Simulation summary

LDA gives CrCo2Al (Fm-3m) an electronic DOS in a window of about ±0.2 eV centered on the Fermi energy of 1.061 states/eV per atom, an average Fermi velocity of 1.216 10⁵ m/s, a spin polarization ratio near the Fermi energy of 95.44 % and a highest spin moment of any atom of 1.385 μB.

PBE predicts that NbRh (Pmma, No. 51) has an electronic DOS in a window of about ±0.2 eV centered on the Fermi energy of 1.029 states/eV per atom and an average Fermi velocity of 3.983 10⁵ m/s.

LDA (VWN) predicts that GeSi3C3Sn (P3m1, No. 156) (at 3 GPa) has an electronic DOS in a window of about ±0.2 eV centered on the Fermi energy of 0.229 states/eV per atom.

PBEsol gives Zr5CN4 (C2/m) (+2% biaxial strain in the (001) plane) an electronic DOS in a window of about ±0.2 eV centered on the Fermi energy of 0.303 states/eV per atom, a strain energy of 15.58 meV atom⁻¹ and a half-trace of the in-plane stress tensor (compression negative) of 10.21 GPa.

PBEsol gives Ta2VOs (Fm-3m, No. 225) an electronic DOS in a window of about ±0.2 eV centered on the Fermi energy of 0.599 states/eV per atom and an average Fermi velocity of 4.716 10⁵ m/s.

revPBE gives Co2CuAl (P4/mmm, No. 123) an electronic DOS in a window of about ±0.2 eV centered on the Fermi energy of 1.276 states/eV per atom, a spin polarization ratio near the Fermi energy of -72.12 % and a highest spin moment of any atom of 0.685 μB.

LDA predicts that Ni3Fe4 (C2/m, No. 12) has an electronic DOS in a window of about ±0.2 eV centered on the Fermi energy of 1.289 states/eV per atom, a spin polarization ratio near the Fermi energy of -25.60 % and a highest spin moment of any atom of 2.350 μB.

PBE predicts that PbSi3Ge4 (Pmm2) (remark: doubtful) has an electronic DOS in a window of about ±0.2 eV centered on the Fermi energy of 0.057 states/eV per atom.

LDA predicts that LiGaTe2 (R3m, No. 160) has an electronic DOS in a window of about ±0.2 eV centered on the Fermi energy of 0.445 states/eV per atom and an average Fermi velocity of 5.723 10⁵ m/s.

PW91 gives TaW2MoN4 (Amm2, No. 38) an electronic DOS in a window of about ±0.2 eV centered on the Fermi energy of 0.445 states/eV per atom.

PBEsol gives MoSi (P2_13, No. 198) an electronic DOS in a window of about ±0.2 eV centered on the Fermi energy of 0.694 states/eV per atom.

r2SCAN gives PtNi3Si4 (Pm) an electronic DOS in a window of about ±0.2 eV centered on the Fermi energy of 0.274 states/eV per atom.